First-principles data

PET-OMAD-S+D3(BJ) (machine-learned potential) predicts that RbNaS (P4/nmm) has an energy of formation of -1.23 eV per atom.
PBEsol gives CsRbNa2Cd2O4 (#8) an energy of formation of -1.16 eV per atom.
LDA gives VSnS3Se (Pm) (remark: doubtful: it relaxed to a cell whose proportions differ from the given one's by over 8%) an energy of formation of -0.69 eV per atom.
mBEEF gives Sr2LuAsO6 (#225) an energy of formation of -2.87 eV per atom.